* a Ga dangling bond (backed by three N) with added SH near the interface of Si3N4 on the polar faces of GaN, 0.6 Å into the GaN from interface 1, the Ga face, (0001), of GaN against Si3N4: DFT-r2SCAN (remark: one site in one model; a metastable level in HSE06; the glass itself may hold the carrier; a lower structure may be missing; the passivant also bonds to other atoms; a nearby site is lower; a lower state of another sort isn't counted; its depth differs with its charge; the same calculation in HSE06 missed its lab check) E_t − E_v (+2/+1), GaN 0.51 eV
* an N vacancy near the interface of SiO2 on GaN(1-100), 4.4 Å into the GaN from interface 1, at a site bonded to 4 Ga: HISS (remark: one site in one model; the same calculation in HSE06 missed its lab check) E_t − E_v (+3/+1), GaN 0.77 eV, E_t − E_v (+1/0), GaN 3.43 eV, E_t − E_v (0/-1), GaN 3.58 eV